DFT results

- clean InAs(110), etch step (*As)(*AsH)(*F)InF2 → the surface without it + InF3(g) (InF3 leaving; once the site has reacted with 3 HF), 1.57 nm² cell: ωB97M-V//r2SCAN+rVV10 (remark: not checked against measurements; it's only for a move to another site; the saddle may be that of another motion) Ea 0.75 eV, backward barrier from an intermediate 0.66 eV, overall activation energy with desorption included, taken as the largest climb from any state to a later one 2.45 eV
- ordered In0.25Al0.75P (P-43m), W_{In} center, an ordered alloy: DD-RSH-CAM lowest stable charge state q -1 e